DFT results

Calculations on lithium boron nitride (space group P42/mnm) with r2SCAN yield a slope of Eg versus pressure of 23.2 meV/GPa, a calculated band gap volume deformation potential of -1.62 eV, a calculated hydrostatic deformation potential of the lowest direct gap (dE/d ln V) of -0.71 eV and an inverse volume compressibility of 69.9 GPa. With r²SCAN+rVV10, we obtain for C14H18N2O (space group P-1) a slope of Eg versus pressure of -98.3 meV/GPa, a calculated band gap volume deformation potential of 1.07 eV, a calculated hydrostatic deformation potential of the lowest direct gap (dE/d ln V) of 0.98 eV and an inverse volume compressibility of 10.8 GPa. With r2SCAN, we obtain for BeF2 (space group P6222) a slope of Eg versus pressure of 37.6 meV/GPa, a calculated band gap volume deformation potential of -2.66 eV, a calculated hydrostatic deformation potential of the lowest direct gap (dE/d ln V) of -2.28 eV and an inverse volume compressibility of 70.7 GPa. As measured, BeF2 (amorphous) has a bulk modulus of 19 GPa (adiabatic). With r²SCAN+U, we obtain for Co3OF5 (space group P-1) a slope of Eg versus pressure of -26.0 meV/GPa, a calculated band gap volume deformation potential of 3.19 eV, a calculated hydrostatic deformation potential of the lowest direct gap (dE/d ln V) of 2.79 eV, a fractional change in magnetic moment per fractional change in volume of 0.19 and an inverse volume compressibility of 123 GPa. With r²SCAN+rVV10, we obtain for C11H12ClNO4 (space group P-1) a slope of Eg versus pressure of -6.1 meV/GPa, a calculated band gap volume deformation potential of 0.09 eV, a calculated hydrostatic deformation potential of the lowest direct gap (dE/d ln V) of 0.20 eV and an inverse volume compressibility of 15.6 GPa. With r²SCAN+rVV10, we obtain for sulfur (space group Fddd) a slope of Eg versus pressure of -225 meV/GPa, a calculated band gap volume deformation potential of 1.30 eV, a calculated hydrostatic deformation potential of the lowest direct gap (dE/d ln V) of 0.50 eV and an inverse volume compressibility of 5.8 GPa. Experiment gives S (orthorhombic, Fddd) a pressure slope of the gap of -74 meV/GPa (298 K, indirect gap, up to 25 GPa, optical absorption) and a bulk modulus of 7.61 GPa. With r2SCAN, we obtain for SrLa2HfO6 (space group R3) a slope of Eg versus pressure of 19.9 meV/GPa, a calculated band gap volume deformation potential of -2.04 eV, a calculated hydrostatic deformation potential of the lowest direct gap (dE/d ln V) of -2.58 eV and an inverse volume compressibility of 102 GPa. Calculations on K2LaCl5 (space group Pnma) with r²SCAN+rVV10 yield a slope of Eg versus pressure of 11.5 meV/GPa, a calculated band gap volume deformation potential of -0.25 eV, a calculated hydrostatic deformation potential of the lowest direct gap (dE/d ln V) of -0.25 eV and an inverse volume compressibility of 22.1 GPa. With r²SCAN+U, we obtain for Zn2CrV3O8 (space group R-3) a slope of Eg versus pressure of -8.7 meV/GPa, a calculated band gap volume deformation potential of 1.66 eV, a calculated hydrostatic deformation potential of the lowest direct gap (dE/d ln V) of 1.40 eV, a fractional change in magnetic moment per fractional change in volume of 0.21 and an inverse volume compressibility of 192 GPa. Calculations on C16H14FeN6S4 (space group P-1) with r²SCAN+rVV10 yield a slope of Eg versus pressure of 58.4 meV/GPa, a calculated band gap volume deformation potential of -0.99 eV, a calculated hydrostatic deformation potential of the lowest direct gap (dE/d ln V) of -0.95 eV, a fractional change in magnetic moment per fractional change in volume of -0.05 and an inverse volume compressibility of 17.0 GPa. With r2SCAN, we obtain for SrGeTeO6 (space group P312) a slope of Eg versus pressure of 51.7 meV/GPa, a calculated band gap volume deformation potential of -5.29 eV, a calculated hydrostatic deformation potential of the lowest direct gap (dE/d ln V) of -5.59 eV and an inverse volume compressibility of 102 GPa. With r2SCAN, we obtain for double perovskite Ba2TmRuO6 (remark: 4f levels left out; 4f moments left out) a slope of Eg versus pressure of -9.2 meV/GPa, a calculated band gap volume deformation potential of 1.43 eV, a calculated hydrostatic deformation potential of the lowest direct gap (dE/d ln V) of 1.23 eV, a fractional change in magnetic moment per fractional change in volume of 0.16 and an inverse volume compressibility of 155 GPa. With r²SCAN+U, we obtain for Sr8Cr3RuO16 (space group I422) a slope of Eg versus pressure of -13.1 meV/GPa, a calculated band gap volume deformation potential of 1.78 eV, a fractional change in magnetic moment per fractional change in volume of 0.50 and an inverse volume compressibility of 136 GPa. Calculations on ordered Hg0.5Cd0.5S (space group Pmn21) with r²SCAN+rVV10 yield a slope of Eg versus pressure of 28.7 meV/GPa, a calculated band gap volume deformation potential of -1.79 eV, a calculated hydrostatic deformation potential of the lowest direct gap (dE/d ln V) of -1.79 eV and an inverse volume compressibility of 62.2 GPa. Calculations on Si(NH3)2F4 (space group P21/c) with r²SCAN+rVV10 yield a slope of Eg versus pressure of 146 meV/GPa, a calculated band gap volume deformation potential of -1.54 eV, a calculated hydrostatic deformation potential of the lowest direct gap (dE/d ln V) of -1.54 eV and an inverse volume compressibility of 10.5 GPa. With r2SCAN, we obtain for CaZnHf2N4 (space group Cmcm) a slope of Eg versus pressure of -17.4 meV/GPa, a calculated band gap volume deformation potential of 2.97 eV, a calculated hydrostatic deformation potential of the lowest direct gap (dE/d ln V) of 2.78 eV and an inverse volume compressibility of 171 GPa.